r²SCAN run on Y-Ag-Au compound Y2Ag2Au (space group I4/mmm, no. 139) finished: bulk modulus B = 88 GPa
r²SCAN run on KVO2(SO4)·H2O (space group P212121, no. 19) finished: bulk modulus B = 32 GPa